Computed values

Calculations on *OH → *H + *O on Ir(211), O precoverage 9.1 atoms/nm² (1.09 nm² cell) with harmonic transition-state theory on optB88-vdW//rev-vdW-DF2 (remark: the same calculation in rev-vdW-DF2 missed its lab check on clean surfaces' barriers; the layer rearranges into a higher form than its reference, and a lower one may exist; the layer has a lower arrangement that the search missed; the search may have missed a lower arrangement of the layer) yield a log10 k_fwd (s⁻¹) at 200 °C of 0.4, a log10 k_fwd (s⁻¹) at 300 °C of 2.6 and a log10 k_fwd (s⁻¹) at 400 °C of 4.1. With harmonic transition-state theory on optB88-vdW//rev-vdW-DF2, we obtain for the elementary step CH3CCH3* + * → CH3CCH2* + H* on NiAl(100) with Al termination (remark: the same calculation in rev-vdW-DF2 missed its lab check on barriers) a log10 k_fwd (s⁻¹) at 200 °C of 4.4, a log10 k_fwd (s⁻¹) at 300 °C of 5.9, a log10 k_fwd (s⁻¹) at 400 °C of 7.0 and a base-10 logarithm of the per-site reverse rate constant in s⁻¹ at 300 °C and unit coverages of 1.6. Calculations on the reaction Al(Me-amd)I* → Al(Me-amd)* + I* on Al/Cu-terminated θ-CuAl2(101) (Me-amd: N,N'-dimethylacetamidinate) with harmonic transition-state theory on r²SCAN+rVV10//rev-vdW-DF2 (remark: the same calculation in rev-vdW-DF2 missed its lab check on barriers) yield a log10 k_fwd (s⁻¹) at 200 °C of 11.7, a log10 k_fwd (s⁻¹) at 300 °C of 12.1, a log10 k_fwd (s⁻¹) at 400 °C of 12.4 and a base-10 logarithm of the per-site reverse rate constant in s⁻¹ at 300 °C and unit coverages of 10.6. With harmonic transition-state theory on RPBE//rev-vdW-DF2, we obtain for the reaction Rh(cod)(Cp)* → Rh(cod)* + (Cp)* on Rh(211) precovered with 7.9 NH per nm² (1.78 nm² cell, cod: 1,5-cyclooctadiene) (remark: may be too fast, as any rise to the separated fragments isn't counted; the reactant is unbound in this method, so this means little) a log10 k_fwd (s⁻¹) at 200 °C of -25.4, a log10 k_fwd (s⁻¹) at 300 °C of -18.8 and a log10 k_fwd (s⁻¹) at 400 °C of -14.2.